a-ZrO2 with a Zn3Ir metal gate was studied in r²SCAN (remark: a learned potential made the glass; this method failed a lab check: effective work function on HfO₂), where its gate electrode EWF equals 3.888 eV.